Simulation summary

* (0001)-oriented rhombohedral GaInO3 surface (space group R-3, #148), 9.4 Å film: LDA electron affinity χ 4.8 eV
* (11-20)-oriented high-pressure rhombohedral KO3Cl surface, 14.3 Å film: r2SCAN+D3(BJ) electron affinity χ 1.0 eV
* rhombohedral SnZnSe2 (space group R3m, #160), two-dimensional structure, 1 layer: PBE+D3(BJ) (remark: doubtful) electron affinity χ 4.0 eV
* orthorhombic SnGeSe2 (space group Pmc21, #26), two-dimensional structure, 3 layers: LDA (remark: doubtful) electron affinity χ 4.6 eV
* (100)-oriented alpha-CdSO4 surface, 16.3 Å film: r2SCANh+D4 electron affinity χ 4.0 eV
* (0001)-oriented hexagonal Sn surface (space group P63/mmc, #194), 3.8 Å film, hydrogen-capped: PBE electron affinity χ 4.5 eV
* SnMgO2 (space group P4/nmm), (100) surface, 6.2 Å film: PBE+D3 electron affinity χ 3.7 eV
* 1T-HfSe2, two-dimensional structure, 3 layers: HSE06@PBE electron affinity χ 4.7 eV